First-principles data

Hg replacing Zn (Hg_Zn) (site 1 of 3) in 6H-zinc sulphide (P63mc) (with 4.17% mercury) was studied in DD-r2SCANH, where its calculated max. energy gap near E_F equals 3.591 eV and its calculated HOMO-LUMO energy gap ΔE_HL equals 3.591 eV. In experiments on undoped ZnS (6H, P63mc), the band gap is 3.84 eV.
Within PBEsol+D3(BJ), the (100) surface of Mg2Cd3STe4 (Imm2) (9.0 Å film) (remark: doubtful: it includes the strain energy of another functional's geometry) is found to have a surface energy per unit area of 0.54 J m⁻².